Task: estimate the PBEsol result for a neutral Ca interstitial in BaCaZnS3 (space group Cmcm) (36-atom cell) (remark: doubtful).
Answer: net spin moment of the cell 0.249 μB and largest spin moment on one atom 0.017 μB

Task: estimate the vdW-DF-C09 result for Tl substituting for Hg in Hg3AsS4Br (space group P63mc) (1 in 12) (remark: doubtful).
Answer: net spin moment of the cell 0.332 μB and largest spin moment on one atom 0.089 μB

Task: estimate the SCAN+rVV10 result for Sc replacing Sn in ilmenite-type calcium stannate (25% Sc).
Answer: net spin moment of the cell 0.999 μB and largest spin moment on one atom 0.160 μB

Q: What does LDA give for Ca replacing Mo in wolframite-type nickel molybdate (25% Ca) (remark: not the ground state)?
A: The net spin moment of the cell is 4.034 μB and the largest spin moment on one atom is 0.792 μB.